{"formula": "RbNaTiO3", "sg": "C2/c", "case": "(10-1) slab, O-terminated, with RbNaTiO beneath, from the bulk band edges", "xc": "HSE06", "ionization potential [eV]": 6.2}